Computed values

crystal & space group & method & result \\
\hline
CrNiRhIr & Pmm2, orthorhombic & r2SCAN meta-GGA & number of 5d electrons per iridium atom in filled states 7.9; band center ε_5d − EF of occupied Ir states -3.51 eV \\
BiIn4SnS8 & R3m, rhombohedral & r²SCAN+rVV10 & number of 6s electrons per bismuth atom in filled states 2.0; band center ε_6s − EF of occupied Bi states -11.34 eV; number of 6p electrons per bismuth atom in filled states 2.1; number of 5s electrons per indium atom in filled states 1.0; band center ε_5s − EF of occupied In states -6.95 eV; number of 5p electrons per indium atom in filled states 1.5 \\
Na2CeTiCl8 & P2/m, monoclinic & r²SCAN+U+rVV10 & number of 5d electrons per cerium atom in filled states 1.5; number of 4f electrons per cerium atom in filled states 1.2; normalized first moment of the occupied Ce 4f projected density of states about the VBM -0.35 eV; number of 3d electrons per titanium atom in filled states 2.4; normalized first moment of the occupied Ti 3d projected density of states about the VBM -3.48 eV; number of 3p electrons per chlorine atom in filled states 5.5 \\
BaCaPd4In2 & P-6m2, hexagonal & r2SCAN meta-GGA & number of 5p electrons per indium atom in filled states 2.2; band center ε_5p − EF of occupied In states -2.65 eV \\
ordered ScIn0.75Ga0.25 & P4/mmm, tetragonal & r2SCAN meta-GGA & number of 4s electrons per gallium atom in filled states 1.2; band center ε_4s − EF of occupied Ga states -6.60 eV; number of 4p electrons per gallium atom in filled states 2.5; band center ε_4p − EF of occupied Ga states -2.51 eV \\
PdC10N2H8Br2Cl2 & P-1, triclinic & r²SCAN+rVV10 & number of 2p electrons per carbon atom in filled states 2.8; normalized first moment of the occupied C 2p projected density of states about the VBM -5.30 eV; number of 4p electrons per bromine atom in filled states 5.0; normalized first moment of the occupied Br 4p projected density of states about the VBM -2.48 eV; number of 3p electrons per chlorine atom in filled states 5.5; normalized first moment of the occupied Cl 3p projected density of states about the VBM -1.64 eV \\
SrPd4Si & Pmma & r2SCAN meta-GGA & number of 4d electrons per palladium atom in filled states 9.4; band center ε_4d − EF of occupied Pd states -2.94 eV; number of 3p electrons per silicon atom in filled states 2.7; band center ε_3p − EF of occupied Si states -4.48 eV \\
Ba2GaGe & Amm2, orthorhombic & r2SCAN meta-GGA & number of 5p electrons per barium atom in filled states 6.0; band center ε_5p − EF of occupied Ba states -14.05 eV; number of 4s electrons per gallium atom in filled states 1.5; band center ε_4s − EF of occupied Ga states -5.73 eV; number of 4p electrons per gallium atom in filled states 2.7; band center ε_4p − EF of occupied Ga states -1.79 eV \\